First-principles data

low-density amorphous InGaZnO4 (5.53 g/cm³), Zn atom (bonded to 5 O; 3.87 Å from the defect) at an O vacancy holding one H (charge -1; as H on metal; the missing O was bonded to 1 In, 1 Ga and 2 Zn; nearest metals Zn at 1.9 Å, Ga at 1.9 Å, In at 2.3 Å, Zn at 2.4 Å and Ga at 3.5 Å) / DFT (r2SCAN) (remark: such values missed their lab check; a learned potential made the glass; it may ionize in a larger cell; metals trap two of the electrons, and in HSE06 such forms are almost never as stable as charge +1) / nuclear quadrupole coupling constant C_Q of ⁶⁷Zn: -30.4 MHz / asymmetry ηQ of the quadrupole coupling tensor: 0.88
amorphous indium gallium zinc oxide with an atomic ratio of In:Ga:Zn = 1:1:4, Zn atom (bonded to 4 O; 2.42 Å from the defect) at interstitial H (charge -1; as a hydroxyl; nearest metals Zn at 2.2 Å, Zn at 2.4 Å, Zn at 2.4 Å, Ga at 2.6 Å and In at 2.9 Å) / HSE06 on r²SCAN geometries (remark: such values missed their lab check; a learned potential made the glass; it may ionize in a larger cell; metals trap two of the electrons, and in HSE06 such forms are almost never as stable as charge +1) / nuclear quadrupole coupling constant C_Q of ⁶⁷Zn: 10.3 MHz
amorphous In-Zn mixed oxide with a molar In-to-Zn ratio of 1:3, Zn atom (bonded to 4 O; to 5 O without the defect; 2.19 Å from the defect) at interstitial H (charge -1; as a hydroxyl; nearest metals Zn at 2.2 Å, Zn at 2.4 Å, Zn at 2.4 Å, In at 2.6 Å and Zn at 2.7 Å) / HSE06 on r²SCAN geometries (remark: such values missed their lab check; a learned potential made the glass; it may ionize in a larger cell; metals trap two of the electrons, and in HSE06 such forms are almost never as stable as charge +1; includes a lasting rearrangement of the glass) / nuclear quadrupole coupling constant C_Q of ⁶⁷Zn: 14.5 MHz
amorphous In-Ga-Zn oxide (In:Ga:Zn = 2:1:3), Zn atom (bonded to 4 O; 3.24 Å from the defect) at interstitial H (charge -1; as H on metal; nearest metals Ga at 1.7 Å, Zn at 2.0 Å, Zn at 2.4 Å, Zn at 2.8 Å and Zn at 3.2 Å) / DFT (r2SCAN) (remark: such values missed their lab check; a learned potential made the glass; usually not the lowest form at this charge) / nuclear quadrupole coupling constant C_Q of ⁶⁷Zn: 22.2 MHz / asymmetry ηQ of the quadrupole coupling tensor: 0.73
amorphous indium gallium zinc oxide with an atomic ratio of In:Ga:Zn = 1:3:6, Zn atom (bonded to 4 O; 3.39 Å from the defect) at an O vacancy (charge 0; the missing O was bonded to 2 Ga and 2 Zn; nearest metals Ga at 1.4 Å, Ga at 1.6 Å, Zn at 2.1 Å, Zn at 2.5 Å and Zn at 3.3 Å) / LAK on r²SCAN geometries (remark: such values missed their lab check; a learned potential made the glass) / nuclear quadrupole coupling constant C_Q of ⁶⁷Zn: 25.3 MHz